Crystal  Case  Functional  Remark  Result
SiHF2(ads) → SiF2(ads) + H(ads) on Si-terminated IrSi(011) (axes b < a < c)  -  r2SCAN+rVV10//rev-vdW-DF2  not checked against measurements  reaction energy relative to isolated adsorbed species, without coadsorbate interactions -0.40 eV
PCl3 adsorbed on α-cristobalite SiO2(101) with 2.4 OSiMe3 and 2.4 OH per nm²  coverage 0.61 per nm², intact  HSE06-D3//r2SCAN+rVV10  not checked against measurements; distant slab atoms move, so it may depend on the cell's size; one of several forms of this termination  adsorption energy, negative when adsorption is favourable -0.48 eV